{"formula": "4H-SiC", "sg": "P63mc", "case": "Cl on C's site, on the hexagonal site of C, net spin 0 μB at charge +3 and 1 μB at charge +2, in a metastable form at charge +3", "xc": "r²SCAN + one-dimensional multiphonon theory with HSE06 coupling", "remark": "the repulsion is overstated; such values missed their lab check badly, and real capture can be far faster", "direct multiphonon capture cross-section at 300 K (hole capture at charge +2) [cm²]": 5.5e-23}
{"formula": "monoclinic HfO2", "sg": "P21/c", "case": "interstitial Ir, net spin 1 μB at charge +2 and 0 μB at charge +1", "xc": "r²SCAN + one-dimensional multiphonon theory with HSE06 coupling", "remark": "the host also self-traps holes; from an extrapolated curve; depends on where the coupling is taken; such values missed their lab check badly, and real capture can be far faster", "direct multiphonon capture cross-section at 300 K (hole capture at charge +1) [cm²]": 9e-19}